Computed values

- TaW2SnS8 (Cm, No. 8), nanosheet, thickness 1 layer: r²SCAN+D3(BJ) average DOS within approximately ±0.2 eV of the Fermi level 0.337 states/eV per atom
- WCo3, (100)-cut slab, ~8 Å thick ({0001} of the parent hexagonal lattice), outermost Co replaced by Ir: HISS average DOS within approximately ±0.2 eV of the Fermi level 0.302 states/eV per atom, DOS spin polarization near E_F -4.74 %, maximum spin magnetic moment on a single atom 1.696 μB